rock-salt ScBi: theory against experiment

Lattice constant a: calculated: DFT (PBEsol) 5.941 Å; DFT (PBE) 6.032 Å; r2SCAN meta-GGA 6.014 Å | expt.: 5.95 Å (NaCl type); 5.954 Å (NaCl type, X-ray diffraction)